Calculated properties

Formula, Symmetry, Case, Theory, Substitution energy [eV]
NiAs-type aluminum arsenide, "P6_3/mmc, #194", "Al-site Zn (Zn_Al), sublattice concentration 1/18", DFT-PBEsol, 0.82